Simulation summary

magnesium hexafluorozirconate (space group C2/m) was studied in WC, where its computed lowest direct bandgap equals 7.026 eV.
Ca1 O3 Sr2 (space group P-3m1) was studied in rigid-ion Morse (force field), where its GH equals 48.00 GPa, its Young's modulus (Voigt–Reuss–Hill average) equals 121.9 GPa, its elastic stiffness constant C11 equals 147.0 GPa, its elastic stiffness constant C12 equals 50.33 GPa, its elastic stiffness constant C13 equals 66.02 GPa and its elastic stiffness constant C33 equals 135.4 GPa.
Hg2AsI2 (space group P-1) (at 8 GPa) was studied in LDA, where its atomic volume equals 24.7 Å³/atom.
Si1 Ta1 (space group Cmcm) was studied in AM05, where its average DOS within approximately ±0.2 eV of the Fermi level equals 0.521 states/eV per atom and its ⟨vF⟩ equals 5.443 10⁵ m/s.
Within r2SCAN, Al2 S3 Y1 (space group P-3m1) is found to have an atomic volume of 17.9 Å³/atom.
Within HSE06, dimolybdenum nitride (space group Pmmn) is found to have an average DOS within approximately ±0.2 eV of the Fermi level of 0.272 states/eV per atom.
Within r2SCAN, ordered Mg0.2Zn0.8Se0.6Te0.4 (space group Cm) ((001) plane strained biaxially by +1%) is found to have an energy relative to the unstrained structure of 1.318 meV atom⁻¹ and an average in-plane stress (tensile positive) of 0.811 GPa.
NaBaCaAgBr6 (space group R3) was studied in PBEsol (remark: doubtful: the cell and its end members may not have kept one structure), where its mixing energy relative to NaCa2AgBr6 and NaBa2AgBr6 in the R3 structure equals 5.790 meV atom⁻¹.